First-principles data

Task: estimate the ωB97X-D3(BJ) result for gaseous Ir(C5Me5)(C2H4)2⁻ (doublet, anion of: bis(ethylene)(pentamethylcyclopentadienyl)iridium) (remark: more diffuse functions might bind the anion more; the ion is at best metastable).
Answer: lowest Hirshfeld spin population on one ethylene ligand 0.06 and highest Hirshfeld spin population on one ethylene ligand 0.10

Q: What does ωB97X-D3(BJ) give for gaseous Ir(EtCp)(C2H4)2⁺ (doublet, cation of: (ethylcyclopentadienyl)bis(ethylene)iridium)?
A: The lowest Hirshfeld spin population on one ethylene ligand is 0.12 and the highest Hirshfeld spin population on one ethylene ligand is 0.13.